Mo substituting for Al at the coincidence interface of NiAl(110) with O-terminated α-quartz SiO2(0001), most stable site, one solute atom per 1.74 nm², matched at 15:8 surface cells, rotated by 30°, SiO2 strained by 2.9% and 0.8% | DFT-r2SCAN (remark: an idealized interface, with no sites tried inside the SiO2; the partner has distorted) | d$_{min}$(Mo-Ni) at the Mo solute: 2.37 Å | d$_{min}$(Mo-Al) at the Mo solute: 2.93 Å | QTAIM charge of the Mo solute: 0.68 e | m$_{Hirshfeld}$ of the Mo solute: 0.00 Bohr magnetons | molybdenum solute atomic volume from Voronoi analysis: 11.9 Å³